Calculated properties

Crystal & Symmetry & Theory & Result \\
\hline
Zn₂GeS₄ & I4̄ & HSE & net magnetic moment μ 0.00 μ_B/atom \\
SrZnF₄ & Cmc2₁ & r²SCAN & hydrostatic piezoelectric strain constant 2.3 pC/N; lowest eigenvalue of the piezoelectric strain tensor d_3jk (field along polar axis 3) -3.7 pC/N; maximum shear piezoelectric coefficient 37.8 pC/N; maximum thickness-shear electromechanical coupling coefficient k² 17.8 % \\